Computed values

a-InGaZnO4 cooled at a rate of 3 × 10¹² K/s, In atom (bonded to 6 O; 3.90 Å from the defect) (the lower in shift of 2 such) at an O vacancy holding one H (charge -1; as H on metal; the missing O was bonded to 1 In, 1 Ga and 1 Zn; nearest metals In at 1.7 Å, Ga at 1.8 Å, Zn at 2.1 Å, Zn at 2.8 Å and Ga at 3.1 Å) by r2SCAN meta-GGA (remark: not checked against measurements; a learned potential made the glass; metals trap two of the electrons, and in HSE06 such forms are almost never as stable as charge +1; without the cell's charged background, about 0.2 eV higher per unit of positive charge; with the core hole its sign may differ) → initial-state ΔBE(In 1s) vs. the In mean in the defect-free film -0.48 eV, initial-state ΔBE(In 1s) vs. the same atom without the defect -0.02 eV
amorphous indium-zinc oxide (1:1 In:Zn), In atom (bonded to 5 O; to 6 O without the defect; 3.31 Å from the defect) at interstitial H (charge +1; as a hydroxyl; nearest metals In at 2.6 Å, Zn at 2.6 Å, In at 2.7 Å, In at 2.9 Å and In at 3.0 Å) by r2SCAN meta-GGA (remark: not checked against measurements; a learned potential made the glass; includes a lasting rearrangement of the glass; without the cell's charged background, about 0.2 eV higher per unit of positive charge; with the core hole its sign may differ) → initial-state ΔBE(In 1s) vs. the In mean in the defect-free film 0.23 eV, initial-state ΔBE(In 1s) vs. the same atom without the defect 0.20 eV
amorphous 4:2:3 indium-gallium-zinc oxide, In atom (bonded to 6 O; 3.69 Å from the defect) at an O vacancy (charge +2; the missing O was bonded to 2 In and 1 Ga; nearest metals In at 2.3 Å, In at 2.3 Å, Ga at 2.4 Å, Zn at 2.6 Å and Zn at 3.4 Å) by r2SCAN meta-GGA (remark: not checked against measurements; a learned potential made the glass; without the cell's charged background, about 0.2 eV higher per unit of positive charge; with the core hole its sign may differ) → initial-state ΔBE(In 1s) vs. the In mean in the defect-free film 0.23 eV, initial-state ΔBE(In 1s) vs. the same atom without the defect 0.17 eV
amorphous indium-zinc oxide (5:1 In:Zn), In atom (bonded to 6 O; 3.03 Å from the defect) at interstitial H (charge -1; as H on metal; nearest metals In at 1.9 Å, In at 1.9 Å, In at 2.1 Å, In at 3.0 Å and In at 3.2 Å) by r2SCAN meta-GGA (remark: not checked against measurements; a learned potential made the glass; usually not the lowest form at this charge; without the cell's charged background, about 0.2 eV higher per unit of positive charge; with the core hole its sign may differ) → initial-state ΔBE(In 1s) vs. the In mean in the defect-free film -0.12 eV, initial-state ΔBE(In 1s) vs. the same atom without the defect 0.01 eV
amorphous 4:1:1 indium-gallium-zinc oxide, In atom (bonded to 6 O; 3.96 Å from the defect) at an O vacancy (charge 0; the missing O was bonded to 3 In and 1 Zn; nearest metals In at 1.9 Å, In at 2.0 Å, In at 2.4 Å, Zn at 2.7 Å and Ga at 3.6 Å) by r2SCAN meta-GGA (remark: not checked against measurements; a learned potential made the glass; it may ionize in a larger cell; with the core hole its sign may differ) → initial-state ΔBE(In 1s) vs. the In mean in the defect-free film -0.13 eV, initial-state ΔBE(In 1s) vs. the same atom without the defect -0.01 eV
amorphous In-Ga-Zn oxide (In:Ga:Zn = 10:1:1), In atom (bonded to 4 O; to 5 O without the defect; 2.31 Å from the defect) at an O vacancy holding one H (charge +1; as H on metal; the missing O was bonded to 3 In; nearest metals In at 1.8 Å, In at 2.2 Å, In at 2.3 Å, In at 3.2 Å and In at 3.6 Å) by r2SCAN meta-GGA (remark: not checked against measurements; a learned potential made the glass; without the cell's charged background, about 0.2 eV higher per unit of positive charge; with the core hole its sign may differ) → initial-state ΔBE(In 1s) vs. the In mean in the defect-free film 0.56 eV, initial-state ΔBE(In 1s) vs. the same atom without the defect 0.74 eV
amorphous 3:1:2 indium-gallium-zinc oxide, In atom (with a share of the trapped electrons; neighbours O at 2.05, 2.14, 2.15 and 2.37 Å; nearest metal In at 2.82 Å; 5.1 Å from the defect) at interstitial H (charge -1; as a hydroxyl; nearest metals Zn at 2.3 Å, In at 2.4 Å, In at 2.7 Å, In at 2.8 Å and In at 3.0 Å) by r2SCAN meta-GGA (remark: not checked against measurements; a learned potential made the glass; metals trap two of the electrons, and in HSE06 such forms are almost never as stable as charge +1; includes a lasting rearrangement of the glass; without the cell's charged background, about 0.2 eV higher per unit of positive charge; with the core hole its sign may differ) → initial-state ΔBE(In 1s) vs. the In mean in the defect-free film 0.21 eV, initial-state ΔBE(In 1s) vs. the same atom without the defect 0.12 eV
amorphous 2:2:1 indium-gallium-zinc oxide, In atom (bonded to 6 O; 2.63 Å from the defect) at interstitial H (charge -1; as a hydroxyl; nearest metals In at 2.6 Å, In at 2.8 Å, In at 2.9 Å, Ga at 3.0 Å and In at 3.1 Å) by r2SCAN meta-GGA (remark: not checked against measurements; a learned potential made the glass; the structure isn't a minimum in HSE06; metals trap two of the electrons, and in HSE06 such forms are almost never as stable as charge +1; includes a lasting rearrangement of the glass; without the cell's charged background, about 0.2 eV higher per unit of positive charge; with the core hole its sign may differ) → initial-state ΔBE(In 1s) vs. the In mean in the defect-free film -0.01 eV, initial-state ΔBE(In 1s) vs. the same atom without the defect 0.25 eV
amorphous indium-gallium oxide (3:1 In:Ga), In atom (bonded to 6 O; 2.52 Å from the defect) at interstitial H (charge +1; as a hydroxyl; nearest metals Ga at 2.4 Å, In at 2.5 Å, Ga at 2.5 Å, In at 2.5 Å and In at 2.6 Å) by r2SCAN meta-GGA (remark: not checked against measurements; a learned potential made the glass; the structure isn't a minimum in HSE06; without the cell's charged background, about 0.2 eV higher per unit of positive charge; with the core hole its sign may differ) → initial-state ΔBE(In 1s) vs. the In mean in the defect-free film 0.25 eV, initial-state ΔBE(In 1s) vs. the same atom without the defect 0.06 eV
amorphous 2:1:1 indium-gallium-zinc oxide, In atom (bonded to 5 O; 3.60 Å from the defect) at an O vacancy holding two H (charge +2; as one H on metal and a hydroxyl; the missing O was bonded to 4 In; nearest metals In at 2.0 Å, In at 2.3 Å, In at 2.4 Å, In at 2.7 Å and In at 3.6 Å) by r2SCAN meta-GGA (remark: not checked against measurements; a learned potential made the glass; without the cell's charged background, about 0.2 eV higher per unit of positive charge; with the core hole its sign may differ) → initial-state ΔBE(In 1s) vs. the In mean in the defect-free film 0.01 eV, initial-state ΔBE(In 1s) vs. the same atom without the defect 0.00 eV
amorphous 5:1:3 indium-gallium-zinc oxide, In atom (bonded to 4 O; to 5 O without the defect; 1.87 Å from the defect) at an O vacancy (charge 0; the missing O was bonded to 4 In; nearest metals In at 1.7 Å, In at 1.9 Å, In at 2.1 Å, In at 2.6 Å and Zn at 3.2 Å) by r2SCAN meta-GGA (remark: not checked against measurements; a learned potential made the glass; it may ionize in a larger cell; with the core hole its sign may differ) → initial-state ΔBE(In 1s) vs. the In mean in the defect-free film 0.36 eV, initial-state ΔBE(In 1s) vs. the same atom without the defect 0.39 eV
amorphous 1:3:2 indium-gallium-zinc oxide, In atom (bonded to 6 O; 2.70 Å from the defect) at an O vacancy holding two H (charge +2; as one H on metal and a hydroxyl; the missing O was bonded to 2 Ga and 1 Zn; nearest metals Ga at 1.7 Å, Zn at 1.9 Å, Ga at 2.5 Å, Ga at 3.1 Å and In at 3.5 Å) by r2SCAN meta-GGA (remark: not checked against measurements; a learned potential made the glass; without the cell's charged background, about 0.2 eV higher per unit of positive charge; with the core hole its sign may differ) → initial-state ΔBE(In 1s) vs. the In mean in the defect-free film -0.30 eV, initial-state ΔBE(In 1s) vs. the same atom without the defect 0.29 eV
amorphous 2:1:2 indium-gallium-zinc oxide, In atom (with a share of the trapped electrons; neighbours O at 2.14, 2.15, 2.20 and 2.34 Å; nearest metal Ga at 2.69 Å; 1.87 Å from the defect) at an O vacancy holding one H (charge -1; as H on metal; the missing O was bonded to 1 In, 1 Ga and 2 Zn; nearest metals Ga at 1.5 Å, In at 1.9 Å, Zn at 2.2 Å, In at 3.0 Å and In at 3.6 Å) by r2SCAN meta-GGA (remark: not checked against measurements; a learned potential made the glass; metals trap two of the electrons, and in HSE06 such forms are almost never as stable as charge +1; without the cell's charged background, about 0.2 eV higher per unit of positive charge; with the core hole its sign may differ) → initial-state ΔBE(In 1s) vs. the In mean in the defect-free film 0.26 eV, initial-state ΔBE(In 1s) vs. the same atom without the defect 0.29 eV